Calculated properties

formula, case, method, remark, core-level C 1s binding-energy shift (relative to C bonded to 2 F and C in gaseous C4F6) [eV], initial-state part of the C 1s shift (relative to C bonded to 2 F and C in gaseous C4F6) [eV], final-state (screening) part of the C 1s shift (relative to C bonded to 2 F and C in gaseous C4F6) [eV]
clean (110) surface of GaAs, "C atom (bonded to 2 F and C, and to Ga of the surface) of intact adsorbed hexafluorobutadiene, at a coverage of 0.74/nm²", r²SCAN ΔSCF on r²SCAN+rVV10 geometries, not checked against measurements, -3.03, -1.05, -1.98